First-principles data

At the HSEsol level, the α-RuP4(010) surface [P2_1/c] (thickness t = 9.3 Å) shows an ionization energy of 5.7 eV.
At the PBEsol level, a neutral palladium vacancy (VPd) (site 2 of 5) in Sc3Pd12Sb [P4/mmm] (32-atom supercell) shows a density of states within about 0.4 eV of the Fermi energy of 0.504 states/eV per atom.
At the r2SCAN level, a titanium dopant on an iron site (TiFe) in Fr2NaFeCl6 [Fm-3m] (1/4 substitution) (remark: doubtful: the moment doesn't fit the electron count, so bands are partly filled on this k-mesh) shows a net spin magnetic moment per cell of 14.51 Bohr magnetons and a largest on-site spin moment of 3.994 Bohr magnetons.
According to SevenNet-l3i5 (machine-learned potential), a germanium dopant on a bismuth site (GeBi) in MgAgBi [P4/nmm] (1/8 substitution) has a substitution energy E_sub of 0.1 eV.
According to BEEF-vdW, Ga substituting for In in Np2Pd2In [P4/mbm] (1 in 6) (remark: not the ground state) has a largest on-site spin moment of 3.847 Bohr magnetons.
At the HSE06+D3 level, a free-standing 2D crystal of Hf2SSe3 [P2/m] (1 layer thick) shows a cleavage energy Ecl of 0.2 J m-2.
According to HSE06, a zirconium dopant on a calcium site (ZrCa) in CaYSe2 [P4/mmm] (1/8 substitution) has a density of states within about 0.4 eV of the Fermi energy of 0.280 states/eV per atom.
According to r2SCAN, Sr2Pd4AuGa3 [P-4m2] has a density of states within about 0.4 eV of the Fermi energy of 0.432 states/eV per atom.